Calculated properties

[rSCAN] CuSiSb2 (P4/mmm): volume per atom = 20.1 Å³ per atom
[PET-OMAD-S (machine-learned potential)] Ge2In2STe4 (Cm): volume per atom = 27.1 Å³ per atom
[PBE] YTiZr2 (P3m1), biaxial ε_∥ = -0.5%, (0001) plane: lattice strain Δd/d_0 of the (0001) planes = 0.390 %
[rev-vdW-DF2] CoNi4Si10 (R-3m), +0.75% uniaxial strain along [0001]: density of states within about 0.4 eV of the Fermi energy = 0.245 states/eV per atom
[PBEsol] SnReS4, freestanding sheet: ΔH_f = -0.24 eV per atom
[PBEsol] Pb3ZnSe4 (P3m1): electron band mass = 0.44 m_e
[rev-vdW-DF2] GeBi2In2Te7 (P-3m1): D_calc = 6.988 g/cm3, average nearest-neighbour interatomic distance = 3.015 angstrom, unit cell dimension a = 4.336 angstrom, c-axis lattice parameter = 23.55 angstrom, average distance from the In site to its 6 nearest neighbors = 3.056 angstrom
[PET-OMAD-S (machine-learned potential)] CoNiAl2 (P4/mmm), under 4.5 GPa pressure: volume per atom = 11.2 Å³ per atom
[PBE] HfZrSiGeO8 (I-4m2) (remark: doubtful: it includes the strain energy of another functional's geometry): ΔH_f = -2.79 eV per atom
[SCAN] NaTiNBr (R3m) (remark: doubtful): density of states within about 0.2 eV of the Fermi energy = 0.192 states/eV per atom, DOS spin polarization near E_F = 93.53 %
[MACE-MPA-0 (machine-learned potential)] TaTiN2 (Imm2) (remark: without LO-TO splitting): highest phonon wavenumber at q = 0 (without LO–TO splitting) = 572 cm^-1
[PET-MAD-S 1.6 (machine-learned potential)] W2CoPtP2 (Pmn21), (001)-plane biaxial strain: -1.5%, cell clamped out of plane: ΔE vs. the undeformed cell = 9.848 meV/atom, mean in-plane stress (negative in compression) = -8.229 GPa
[r²SCAN+D3(BJ)] NbW3S8 (Cm), -2% [010] uniaxial strain: longest W bond length in the first coordination shell = 2.420 angstrom, mean transverse strain ε_trans = 0.369 %
[PBE+rVV10L] Ga3PSb2 (P3m1), under 4.5 GPa pressure: volume per atom = 24.6 Å³ per atom
[LDA] SiO2 (P6222): ΔH_f = -3.08 eV per atom [experimental value: SiO2 (alpha quartz, P3121): formation enthalpy = -910.94 kJ/mol]
[WC] AuVC2O6 (R-3): density of states within about 0.2 eV of the Fermi energy = 0.512 states/eV per atom, DOS spin polarization near E_F = 100 %, maximum local spin moment = 1.848 μ_B